Q: What does r²SCAN give for tetragonal MgZr3 in #139 ((001) biaxial strain, ε = +0.75%) (remark: without LO-TO splitting)?
A: The highest zone-center phonon is 263 cm⁻¹.

Q: What does PET-MAD-S 1.6 (machine-learned potential) give for trigonal KIrS2 in #164?
A: The lowest optical phonon at the zone centre (negative if imaginary) is 92.66 cm⁻¹.

Q: What does GGA-PBEsol give for SrSnV2O8 in P-3m1 (remark: doubtful)?
A: The hole mass (harmonic mean over directions) is 1.949 m_e.

Q: What does GGA-PBEsol give for SrGaN in P4/nmm?
A: The lowest optical phonon at the zone centre (negative if imaginary) is 64.77 cm⁻¹.

Task: estimate the BEEF-vdW result for RuAsTe in P21/c (+5.4% shear strain between [100] and [010]).
Answer: lowest optical phonon at the zone centre (negative if imaginary) 91.79 cm⁻¹

Q: What does r2SCAN+SOC give for stannite-type Ag2ZnGeS4?
A: The hole mass (harmonic mean over directions) is 0.456 m_e.

Task: estimate the rVV10 result for monoclinic SnSTe in #12 (remark: without LO-TO splitting).
Answer: highest zone-center phonon 254 cm⁻¹

Task: estimate the r²SCAN result for triclinic ordered Cu2ZnGeSe2.5S1.5 in #1.
Answer: hole mass (harmonic mean over directions) 0.306 m_e and highest zone-centre vibration of the computed cell 353.1 cm⁻¹

Task: estimate the r²SCAN result for tetragonal CaZnGe in #129.
Answer: volume 21 Å³ per atom

Task: estimate the r²SCAN result for orthorhombic ordered Mg0.2Zn0.8S0.6Te0.4 in #44 (same cell size and shape as CdZn4S3Te2) (remark: without LO-TO splitting).
Answer: highest zone-center phonon 349 cm⁻¹

Q: What does AM05 give for SrZn2O3 in Immm (remark: doubtful: it includes the strain energy of another functional's geometry)?
A: The formation energy is -1.8 eV per atom.

Q: What does LDA+SOC give for tetragonal CaMg2Cu2 in #139?
A: The density of states within about 0.2 eV of the Fermi level is 0.484 states/eV per atom.